Within HSE06 on r2SCAN geometries, an In atom (bonded to 5 O; to 6 O without the defect; 2.09 Å from the defect) at an O vacancy holding one H (charge +1; as H on metal; the missing O was bonded to 2 In and 1 Ga; nearest metals Ga at 1.9 Å, In at 2.1 Å, In at 2.5 Å, Ga at 3.5 Å and In at 3.5 Å) in amorphous InGaZnO4 quenched at 270 K/ps (remark: such values missed their lab check, which had only other elements; a learned potential made the glass) is found to have a nuclear quadrupole interaction constant C_Q(¹¹⁵In) of 336 MHz.